First-principles data

compound; space group; functional; remark; result
Co2 Fe3 Ga1; C2/m; MACE-MPA-0 (machine-learned potential); -; elastic Debye temperature θ_D 446.4 K
Hf3ZrIr4Sn4; Pm; LDA; doubtful: it includes the strain energy of another functional's geometry; ΔE_mix vs. Pnma HfIrSn and Pnma ZrIrSn 0.401 meV atom⁻¹